| formula | symmetry | theory | mean electron effective mass [electron masses] |
|---|---|---|---|
| ZrNCl | R-3m | r²SCAN+rVV10 | 0.81 |